Computed values

crystal	space group	system	method	remark	result
CaNiIn2	Cmcm	(001) surface, 11.3 Å film	r2SCAN meta-GGA	-	D(E) averaged from about 0.2 eV below to about 0.2 eV above E_F 0.625 states/eV per atom
Ga2NiCa (001) surface	Cmcm	6.9 Å film	optPBE-vdW	doubtful	D(E) averaged from about 0.2 eV below to about 0.2 eV above E_F 0.523 states/eV per atom
Al2CuAg2	Imm2	-	SCAN+rVV10	-	D(E) averaged from about 0.2 eV below to about 0.2 eV above E_F 0.289 states/eV per atom
ZnNi4 (110) surface	I4/m	11.7 Å film	HSE06 hybrid DFT	doubtful: the cells may be in different spin or electronic states, so their differences needn't come from the stated change	D(E) averaged from about 0.2 eV below to about 0.2 eV above E_F 0.276 states/eV per atom; electron spin polarization in an energy window around E_F -3.45 %; highest spin moment of any atom 0.976 μ_B